Ca₄Co₃Ir₃Pb₂ (R-3m, No. 166), (0001) biaxial strain, ε = +1% / TASK / net magnetization: 0.38 μB/atom
GdNi₂P₂ (I4/mmm, No. 139), +1.6% uniaxial strain parallel to [100] / HSE06 hybrid DFT (remark: doubtful: the run may have ended in a false, metastable or unconverged electronic or spin state) / net magnetization: 1.39 μB/atom
IrPtCo₆Si₄ (Pm, No. 6) / DFT-LDA / net magnetization: 0.14 μB/atom
CrAg₃ (Pm-3m, No. 221) / r2SCAN+rVV10 / net magnetization: 1.16 μB/atom